HSE gives a Cu–Sr defect pair (Cu_i–Sr_Hf) in m-HfO2 (charge +2, spin 1/2, about C1 symmetry, nucleus: Sr with 7 O at 2.28 to 2.53 Å, part of the defect, 2.37 Å from the atom with the most spin) a f-orbital spin population in the atom's PAW sphere of 0.002 electrons.